[r2SCAN+rVV10] (101)-oriented alpha-cristobalite SiO2 with 4.9 Q3 Si-OH surface sites per nm², band of the antisymmetric Si-O stretch of O bonded to two Si (one mode per cell) at the reacting site before the step O-SiMe3* + ZrCl4 → O-ZrCl3* + SiMe3Cl (earlier: SiMe3(NMe2) binds at O-H and loses NMe2 as HNMe2), cell area 1.6 nm² (remark: not checked against measurements): integrated IR absorption intensity per cell, polarised along the surface normal = 350 km/mol